According to r2SCAN+rVV10, the reaction BH* → B* + H* (decomposition of an adsorbed fragment; the group's H moves to a surface Si atom that is two bonds from its site) bridging the two atoms of one dimer (Si and Si) on otherwise clean Si(001)-(2×1) surface (2.36 nm² supercell) has a d(H–Si) at the TS (bond formed) of 1.63 Å, a d(B–H) at the TS (bond cleaved) of 2.01 Å and a lower bound on the magnitude of the imaginary frequency at the transition state of 849 cm⁻¹.